monoclinic In2Ga2As3Sb(010) surface (space group Cm, monoclinic), film 10.6 angstroms in thickness
functional: DFT-PBEsol
ionization potential: 4.78 eV